DFT results

According to B2GP-PLYP-D3(BJ)//ωB97X-D3(BJ), gaseous ZrF4(SMe2) (name: (dimethyl sulfide)tetrafluorozirconium) (remark: not checked against measurements) has a vertical ionization energy of 10.19 eV, an adiabatic ionization energy (the cation is in loosely held pieces) of 9.03 eV, an adiabatic electron affinity (the anion is in loosely held pieces) of 0.67 eV and an anion vertical detachment energy (the anion is in loosely held pieces) of 4.20 eV.
According to CCSD(T)//ωB97X-D3(BJ), gaseous GeO2 (name: germanium dioxide) has a vertical ionization energy of 12.04 eV.
At the PBE0-D3(BJ)//ωB97X-D3(BJ) level, gaseous TiH3 (name: titanium trihydride) (remark: not checked against measurements) shows a vertical ionization energy of 8.76 eV, an adiabatic ionization energy (the cation is rearranged) of 7.04 eV, a vertical electron affinity of 0.88 eV, an adiabatic electron affinity of 1.19 eV and an anion vertical detachment energy of 1.44 eV.
According to PBE0-D3(BJ)//ωB97X-D3(BJ), gaseous SiH3(NEt2) (name: (diethylamino)silane) (remark: not checked against measurements) has a vertical ionization energy of 8.12 eV and an adiabatic ionization energy of 7.69 eV.
According to B2GP-PLYP-D3(BJ)//ωB97X-D3(BJ), gaseous Ga(allyl) (name: (allyl)gallium) (remark: not checked against measurements) has a vertical ionization energy of 7.91 eV and an adiabatic ionization energy of 7.26 eV.
At the CCSD(T)//ωB97X-D3(BJ) level, gaseous RhCl2(OH) (name: dichloro(hydroxo)rhodium) (remark: not checked against measurements; a ground state's spin is unsure) shows a vertical ionization energy of 9.77 eV, an adiabatic ionization energy of 9.77 eV, a vertical electron affinity of 2.45 eV and an adiabatic electron affinity of 3.57 eV.
According to PBE0-D3(BJ)//ωB97X-D3(BJ), gaseous ZnI (name: zinc monoiodide) (remark: not checked against measurements) has a vertical ionization energy of 8.38 eV, an adiabatic ionization energy of 8.35 eV and an adiabatic electron affinity of 2.23 eV.
According to PBE0-D3(BJ)//ωB97X-D3(BJ), gaseous W(CO)4(NCMe) (name: (acetonitrile)tetracarbonyltungsten) (remark: not checked against measurements) has a vertical ionization energy of 7.34 eV, an adiabatic ionization energy of 7.19 eV, a vertical electron affinity of 1.17 eV, an adiabatic electron affinity of 1.35 eV and an anion vertical detachment energy of 1.55 eV.